First-principles data

| Formula | Symmetry | System | Method | Remark | Electron work function [eV] |
|---|---|---|---|---|---|
| (11-20)-oriented rhombohedral CaAu2Al surface | R-3m, rhombohedral | film thickness 8.9 Å | rev-vdW-DF2 | - | 4.27 |
| (0 1 0)-oriented orthorhombic CrCoP surface | Pnma, orthorhombic | film thickness 5.2 Å | DFT-LDA | doubtful: the run may have ended in a false, metastable or unconverged electronic or spin state | 4.67 |
| (11-20)-oriented rhombohedral PtAg2Cu3 surface | R3m, rhombohedral | film thickness 8.1 Å | HISS | - | 4.29 |
| (10-10)-oriented hexagonal Ni6Ge2Si surface | P-62m, hexagonal | film thickness 16.7 Å | r2SCAN meta-GGA | - | 4.90 |